We ran DFT-PBEsol on a (001) surface slab of indium (about 13 Å thick) (remark: doubtful) and found that its electronic density of states near the Fermi level (within about 0.2 eV) is 0.640 states/eV per atom.

We ran DFT (r2SCAN) on the (11-20) surface of TaNbC2 (P-6m2) (5.6 Å film) and found that its electronic density of states near the Fermi level (within about 0.2 eV) is 0.239 states/eV per atom.